Ag₂BaS₂(0001)/Si(100), lattice match 3 was studied in r²SCAN+rVV10 with HSE06 band edges, where its valence offset (film less substrate) equals -1.28 eV and its conduction offset (film less substrate) equals -0.409 eV.

I-42d CdSnP2(110) on Pn-3m Cu2O(110) was studied in r²SCAN+rVV10, where its shortest distance across equals 2.19 Å.

Within r²SCAN+rVV10 with HSE06 band edges, Ba₂HfS₄(001)/rhombohedral Ga₂O₃(101̄1) is found to have a valence offset (film less substrate) of 1.53 eV and a conduction offset (film less substrate) of -1.49 eV.

Within r²SCAN with HSE06 band edges, IrPt on a ZrO₂ substrate (remark: a learned potential made the glass; doubtful) is found to have a hole barrier of 2.87 eV.

AlP(100)/SrCaGe(001) was studied in r²SCAN+rVV10 with HSE06 band edges, where its valence offset (film less substrate) equals -0.749 eV and its conduction offset (film less substrate) equals 0.660 eV.

the TaN(101̄0) (P6̄m2)/BeS(110) interface was studied in r²SCAN+rVV10 with HSE06 band edges (remark: this method failed a lab check: a barrier's change between two metals on one substrate), where its electron barrier equals 2.17 eV and its hole barrier equals 1.90 eV.

Cd₀.₅₆₂₅Zn₀.₄₃₇₅Se/Mg₀.₉₃₇₅Zn₀.₀₆₂₅Se grown on InP(001) was studied in HSE06 + SOC, where its electron barrier from the first layer into the second equals 0.934 eV, its hole barrier from the first layer into the second equals 0.780 eV, its calculated first layer's gap equals 1.68 eV and its calculated second layer's gap equals 3.40 eV.

Within r²SCAN+rVV10 with HSE06 band edges, F-43m BP(100) on P63cm GdInO3(10-10) (remark: 4f levels left out) is found to have a valence offset (film less substrate) of 3.14 eV and a conduction offset (film less substrate) of 1.55 eV.